crystal & space group & system & functional & remark & result \\
\hline
theta-CuAl2 & I4/mcm & S on Al's site & GGA-PBEsol & not checked against measurements & change in formation energy at a hydrostatic volume change of -1.5% 0 meV; change in formation energy at a hydrostatic volume change of +1.5% 0 meV; change in formation energy at -2% biaxial strain in the (001) plane -102 meV; change in formation energy at +2% biaxial strain in the (001) plane 93 meV; change in formation energy at -1% strain under uniaxial stress along [100] -16 meV; change in formation energy at +1% strain under uniaxial stress along [100] 20 meV \\
one Fe atom on free-standing monolayer 1H-MoS2 with three empty S columns about one ring & - & - & rev-vdW-DF2 on r2SCAN+rVV10 geometries & the same calculation in r2SCAN+rVV10 missed its lab check & binding energy (at its deepest site, against the free atom, positive if bound) 4.93 eV; energy relative to the free atom (at the transition state for passing through) -4.02 eV; energy relative to an adatom on the pristine sheet (at its deepest site) -2.64 eV; energy relative to an adatom on the pristine sheet (at the transition state for passing through) -1.74 eV \\
C & Fd$\bar{3}$m & H at an interstitial site complexed with H at an interstitial site, charge 0, atom: C with 1 H at 1.02 Å and 3 C at 1.50 Å, 1.0 Å from the defect & r2SCAN ΔSCF & such values missed their lab check & initial-state part of the C 1s shift (relative to the perfect crystal) -1.50 eV; final-state (screening) part of the C 1s shift (relative to the perfect crystal) 0.09 eV \\
the aqueous cleavage of the Si-O bond of Si(OSiH3)2(CH3)-OSiH3 (a cluster model of a low-k organosilicate) by NH2O⁻ & - & 3 further explicit waters, etchant at 1 mol/L, associative path & PBE0-D3(BJ)/SMD//B3LYP-D4 & this method missed its lab check; the change with temperature is unreliable & log10 of the Eyring rate per bond in s⁻¹ (80 °C, 1 mol/L of etchant) 2.8 \\